Calculated properties

Task: estimate the DFT (PBEsol) result for TaTi2Ni6Al3 (space group Immm).
Answer: bulk modulus 188 GPa